Task: estimate the LAK on r2SCAN geometries result for a Ga atom (bonded to 5 O; 2.97 Å from the defect) at interstitial H (charge -1; as H on metal; nearest metals In at 1.8 Å, Ga at 3.0 Å, Ga at 3.0 Å, In at 3.0 Å and Zn at 3.1 Å) in reduced-density amorphous InGaZnO4 (ρ = 4.75 g cm⁻³) (remark: such values missed their lab check; a learned potential made the glass; usually not the lowest form at this charge).
Answer: ⁷¹Ga quadrupolar coupling constant C_Q -18.8 MHz

Task: estimate the LAK on r2SCAN geometries result for a Ga atom (bonded to 4 O; 3.05 Å from the defect) at interstitial H (charge -1; as a hydroxyl; nearest metals Ga at 2.5 Å, Ga at 2.6 Å, Ga at 2.6 Å, Ga at 2.7 Å and Ga at 3.0 Å) in Ga2O3 in the amorphous phase (remark: such values missed their lab check; a learned potential made the glass; metals trap two of the electrons, and in HSE06 such forms are almost never as stable as charge +1).
Answer: ⁷¹Ga quadrupolar coupling constant C_Q -17.0 MHz

Q: What does LAK on r2SCAN geometries give for a Ga atom (bonded to 4 O at 1.82 to 1.89 Å) in amorphous multicomponent oxide with In, Ga and Zn cations in a mole ratio of 3:1:2 (defect-free, quenched sample 7) (remark: such values missed their lab check; a learned potential made the glass)?
A: The ⁷¹Ga quadrupolar coupling constant C_Q is 8.5 MHz.

Q: What does LAK on r2SCAN geometries give for a Ga atom (bonded to 4 O; to 5 O without the defect; 2.51 Å from the defect) at an O vacancy (charge +2; the missing O was bonded to 2 In and 1 Ga; nearest metals Ga at 2.5 Å, In at 2.5 Å, In at 2.6 Å, Ga at 2.7 Å and In at 3.4 Å) in amorphous In-Ga mixed oxide with a molar In-to-Ga ratio of 1:1 (remark: such values missed their lab check; a learned potential made the glass)?
A: The ⁷¹Ga quadrupolar coupling constant C_Q is 16.4 MHz.

Q: What does r2SCAN give for a Ga atom (bonded to 5 O; 3.88 Å from the defect) at an O vacancy (charge +2; the missing O was bonded to 2 Ga and 2 Zn; nearest metals Ga at 2.2 Å, Ga at 2.4 Å, Zn at 2.5 Å, Zn at 2.7 Å and Ga at 3.0 Å) in amorphous Ga-Zn oxide (Ga:Zn = 5:1) (remark: such values missed their lab check; a learned potential made the glass; includes a lasting rearrangement of the glass)?
A: The ⁷¹Ga quadrupolar coupling constant C_Q is 4.6 MHz and the electric-field-gradient (EFG) asymmetry η is 0.75.

Q: What does LAK on r2SCAN geometries give for a Ga atom (bonded to 5 O; 3.91 Å from the defect) at an O vacancy (charge 0; the missing O was bonded to 1 In, 1 Ga and 1 Zn; nearest metals Zn at 1.7 Å, In at 1.8 Å, Ga at 2.4 Å, Zn at 2.9 Å and In at 3.2 Å) in amorphous In-Ga-Zn oxide (In:Ga:Zn = 2:1:2) (remark: such values missed their lab check; a learned potential made the glass)?
A: The ⁷¹Ga quadrupolar coupling constant C_Q is -17.9 MHz.